DFT results

Calculations on the (010) facet of tantalum dioxide (P2$_{1}$/c) (7.2 Å thick film) with DFT-HSE06 yield a surface energy of 1.21 J/m2.

Calculations on the (100) facet of Os$_{2}$CeSi$_{2}$ (I4/mmm) (4.2 Å thick film) with BEEF-vdW yield a surface energy of 2.17 J/m2.

With MACE-MPA-0 (machine-learned potential), we obtain for the (101) facet of ScY$_{3}$Mg$_{2}$ (P4/mmm) (3.5 Å thick film) a surface energy of 1.06 J/m2.

Calculations on the (010) surface of Fe3B4 (Immm) (4.4 Å film) with GAM (remark: doubtful: it includes the strain energy of another functional's geometry) yield a surface energy of 3.39 J/m2.

Calculations on the (001) facet of Mo$_{6}$W (I4/mmm) (11.0 Å thick film) with DFT-PBEsol yield a surface energy of 3.64 J/m2.

Calculations on the (010) facet of B$_{3}$PAsSb (Cm) (6.8 Å thick film) with DFT (LDA) (remark: doubtful: it includes the strain energy of another functional's geometry) yield a surface energy of 1.68 J/m2.

With MACE-MPA-0 (machine-learned potential), we obtain for the (110) facet of Cu$_{2}$Pd$_{3}$W (P4/mmm) (7.8 Å thick film) a surface energy of 1.79 J/m2.

Calculations on the (001) facet of Ag$_{8}$Pt (I4/mmm) (6.0 Å thick film) with PET-OMAD-S (machine-learned potential) yield a surface energy of 1.26 J/m2.